Formula  System  Theory  Remark  C_Q(¹⁷O) [MHz]  η$_{Q}$
amorphous InGaZnO$_{4}$ quenched at 270 K/ps  O atom (bonded to 2 In and 2 Ga at 1.99 to 2.16 Å), pristine structure from quench run 3  DFT-r2SCAN  such values missed their lab check; a learned potential made the glass  3.20  0.72